Within B3LYP-D4/C-PCM with 12 explicit outer waters, [Fe(NH2OH)(H2O)5]2+ (solvent: water) (octahedral, quintet, ligand bound by 1 O on N, protonated at amine N; ligand, in any protonation state: hydroxylamine) is found to have a mean bond length from Fe to the ligand's O on N of 2.105 Å, a mean bond length from Fe to water of 2.173 Å, a number of hydrogen bonds donated to the outer waters of 12 and a number of hydrogen bonds accepted from the outer waters of 3.